First-principles data

At the TASK level, interstitial H near the interface of amorphous Al2O3 on SnO(001) (4.9 Å into the amorphous Al2O3 from interface 2, bonded to 1 O at charge +1, bonded to 2 Al at charge -1) (remark: one site in one model; one charge is only metastable; the same calculation in HSE06 missed its lab check) shows a +1/0 trap level above the SnO valence band edge of 1.37 eV.